{"formula": "TiTaNb2", "sg": "F-43m", "case": "on the lattice of TiTaW2", "xc": "HISS+SOC", "density of states within about 0.2 eV of the Fermi level [states/eV per atom]": 1.288, "mean Fermi velocity [10⁵ m/s]": 5.041}
{"formula": "TaMo8", "sg": "I4/mmm", "case": "+0.75% shear strain between [001] and [100]", "xc": "HSE06", "density of states within about 0.2 eV of the Fermi level [states/eV per atom]": 0.393, "energy relative to the unstrained cell [meV/atom]": 0.250, "shear stress [GPa]": 0.733}
{"formula": "Sc2TaNbGe2", "sg": "P-4m2", "xc": "r2SCAN", "density of states within about 0.2 eV of the Fermi level [states/eV per atom]": 0.920}
{"formula": "FeCo4Ni", "sg": "P3m1", "xc": "PBEsol", "density of states within about 0.2 eV of the Fermi level [states/eV per atom]": 1.097, "spin polarisation near the Fermi level [%]": -50.18, "shear modulus (Hill average) [GPa]": 87.95, "Young's modulus (Hill average) [GPa]": 232.4, "elastic constant C11 [GPa]": 356.9, "elastic constant C12 [GPa]": 191.7}
{"formula": "ScCu2Ga", "sg": "P4/mmm", "xc": "SCAN", "density of states within about 0.2 eV of the Fermi level [states/eV per atom]": 0.394, "mean Fermi velocity [10⁵ m/s]": 5.838}
{"formula": "Mo5W3", "sg": "P4/mmm", "xc": "r2SCAN", "density of states within about 0.2 eV of the Fermi level [states/eV per atom]": 0.458}
{"formula": "Ga2SbS4", "sg": "I4/m", "case": "+0.8% biaxial strain in the (001) plane", "xc": "r2SCAN", "remark": "doubtful: a missing or small moment may come from starting with too little spin, or none", "density of states within about 0.2 eV of the Fermi level [states/eV per atom]": 0.667}
{"formula": "TiMo2SiC4", "sg": "P3m1", "xc": "HSE06", "density of states within about 0.2 eV of the Fermi level [states/eV per atom]": 0.167}
{"formula": "CaPdCuGa", "sg": "R3m", "xc": "LDA", "density of states within about 0.2 eV of the Fermi level [states/eV per atom]": 0.451, "mean Fermi velocity [10⁵ m/s]": 7.449}
{"formula": "MgGe2", "sg": "R-3m", "xc": "r2SCAN", "density of states within about 0.2 eV of the Fermi level [states/eV per atom]": 0.234, "mean Fermi velocity [10⁵ m/s]": 7.608, "shear modulus (Hill average) [GPa]": 32.46, "Young's modulus (Hill average) [GPa]": 82.36, "elastic constant C11 [GPa]": 115.4, "elastic constant C12 [GPa]": 28.89}
{"formula": "MoIrGeSi", "sg": "P4mm", "xc": "vdW-DF2", "density of states within about 0.2 eV of the Fermi level [states/eV per atom]": 0.586, "mean Fermi velocity [10⁵ m/s]": 4.805}
{"formula": "rutile ruthenia", "case": "+1.5% uniaxial strain along [100], other dimensions held", "xc": "PBEsol", "density of states within about 0.2 eV of the Fermi level [states/eV per atom]": 0.606, "Drude plasma energy (mean over directions) [eV]": 3.605, "resistivity times mean free path, ρλ (mean over directions) [10⁻¹⁶ Ω m²]": 11.66, "energy relative to the unstrained cell [meV/atom]": 2.302, "uniaxial stress, positive in tension [GPa]": 4.697, "experimental value": "unstrained RuO2 (P42/mnm): plasma energy 5.22 eV (Drude term of Drude-Lorentz fit, bulk)"}
{"formula": "Mg2RuIn", "sg": "Imm2", "xc": "HSE06", "density of states within about 0.2 eV of the Fermi level [states/eV per atom]": 0.171, "mean Fermi velocity [10⁵ m/s]": 7.506}
{"formula": "Sc3Bi2Se", "sg": "Immm", "xc": "WC", "density of states within about 0.2 eV of the Fermi level [states/eV per atom]": 0.441}
{"formula": "Si2CGe", "sg": "Fmm2", "xc": "r2SCAN", "density of states within about 0.2 eV of the Fermi level [states/eV per atom]": 0.035}
{"formula": "Sc2InC", "sg": "R3m", "xc": "HSE06", "density of states within about 0.2 eV of the Fermi level [states/eV per atom]": 0.278, "mean Fermi velocity [10⁵ m/s]": 5.001}
{"formula": "WGeSi", "sg": "Fdd2", "xc": "PBEsol", "density of states within about 0.2 eV of the Fermi level [states/eV per atom]": 0.403, "shear modulus (Hill average) [GPa]": 101.3, "Young's modulus (Hill average) [GPa]": 261.7, "Drude plasma energy (mean over directions) [eV]": 3.468, "resistivity times mean free path, ρλ (mean over directions) [10⁻¹⁶ Ω m²]": 18.52, "Poisson's ratio (Hill average)": 0.291}
{"formula": "Sn2In2Te5", "sg": "Cm", "xc": "r2SCAN", "density of states within about 0.2 eV of the Fermi level [states/eV per atom]": 0.297}
{"formula": "Ga2Al2AsSb3", "sg": "P3m1", "case": "-2% biaxial strain in the (11-20) plane", "xc": "r2SCAN", "density of states within about 0.2 eV of the Fermi level [states/eV per atom]": 0.024, "energy relative to the unstrained cell [meV/atom]": 8.622, "mean in-plane stress, positive in tension [GPa]": -2.527}
{"formula": "CaPd2PAs", "sg": "I4mm", "xc": "r2SCAN", "density of states within about 0.2 eV of the Fermi level [states/eV per atom]": 0.365, "Drude plasma energy (mean over directions) [eV]": 4.994, "Drude plasma energy (in the basal plane) [eV]": 4.426, "Drude plasma energy (along c) [eV]": 5.970, "resistivity times mean free path, ρλ (mean over directions) [10⁻¹⁶ Ω m²]": 13.49, "resistivity times mean free path, ρλ (in the basal plane) [10⁻¹⁶ Ω m²]": 16.41}
{"formula": "epsilon-dititanium nitride", "case": "-1% biaxial strain in the (110) plane", "xc": "LDA", "density of states within about 0.2 eV of the Fermi level [states/eV per atom]": 0.472, "energy relative to the unstrained cell [meV/atom]": 4.206, "mean in-plane stress, positive in tension [GPa]": -5.645}
{"formula": "Heusler MnCo2Si", "case": "+1% biaxial strain in the (001) plane, other dimensions held", "xc": "LDA", "density of states within about 0.2 eV of the Fermi level [states/eV per atom]": 0.346, "mean Fermi velocity [10⁵ m/s]": 4.597, "spin polarisation near the Fermi level [%]": 80.96, "largest spin moment on one atom [μB]": 2.834, "experimental value": "unstrained MnCo2Si (Heusler, Fm-3m): ordered moment 3.57 μB (for Mn)"}
{"formula": "Ti2Pd2LiAg", "sg": "Amm2", "xc": "WC", "density of states within about 0.2 eV of the Fermi level [states/eV per atom]": 0.748}
{"formula": "Zr2Si (dizirconium silicide)", "sg": "I4/mcm", "xc": "HSE06", "density of states within about 0.2 eV of the Fermi level [states/eV per atom]": 0.382}